amorphous HfO2 film on amorphous Al2O3, interstitial H (charge +1; 1.9 Å into the amorphous Al2O3 from the interface; nearest its centre are H at 0.0 Å, O at 1.0 Å and O at 2.3 Å) in a stack by PBEsol on HSE06 geometries (remark: atoms' shifts narrowly missed their lab check; one small model of the interface) => Hf 4f ΔBE due to the defect (initial state, single atom, r = 3.3 Å from the defect centre) 0.21 eV, O 1s ΔBE due to the defect (initial state, single atom, r = 3.4 Å from the defect centre) 0.16 eV